DFT results

Within HSE06 + SOC, a gallium arsenide/Al0.625Ga0.375As0.1875P0.8125 heterostructure, (001) orientation, at the in-plane lattice constant of GaAs is found to have a conduction band discontinuity ΔEc (positive if higher in Al0.625Ga0.375As0.1875P0.8125) of -0.0960 eV, a valence band discontinuity ΔEv (positive if higher in GaAs) of 0.611 eV, a calculated energy gap of GaAs of 1.30 eV and a calculated energy gap of Al0.625Ga0.375As0.1875P0.8125 of 1.82 eV.
Within r²SCAN+rVV10 with HSE06 band edges, rhombohedral Ba2BiSbO6(11-20) with a cubic zinc ferrite (110) overlayer is found to have a valence band discontinuity ΔEv (positive if higher in ZnFe2O4) of -0.395 eV and a conduction band discontinuity ΔEc (positive if higher in ZnFe2O4) of -0.209 eV.